Calculated properties

Crystal & Symmetry & Method & Theoretical band gap [eV] \\
\hline
Tl3VSe4 & I-43m & HSE06 hybrid DFT & 2.30 \\